Calculated properties

Task: estimate the PBEsol result for a (001)-oriented surface of Fe3N2 (Pnma, No. 62) (5.5 Å slab).
Answer: magnetic moment per atom 1.20 μB/atom